DFT results

DFT (PBEsol) run on tungsten (W) (Im-3m), ledge along [1-11] on the (110)-oriented surface, non-reconstructed (3 2 -1) vicinal slab, 1 ML step height, 6.4 Å terrace width finished: E_step(unrelaxed) − E_step(relaxed) per step period = 202 meV, total coordination deficit per step period relative to the terraces (r_cut = 3.28 Å) = 2, periodicity L along the step direction = 2.73 angstrom, step height = 2.23 angstrom
ωB97X-D3(BJ) run on gaseous Mo(CO)4(PMe3), name: tetracarbonyl(trimethylphosphine)molybdenum finished: Hirshfeld charge on Mo = 0.21 e, lowest sum of C and O Hirshfeld charges within one carbonyl ligand = -0.18 e, most positive stockholder (Hirshfeld) charge on a single carbon monoxide ligand = -0.08 e, Hirshfeld charge on the trimethylphosphine ligand = 0.23 e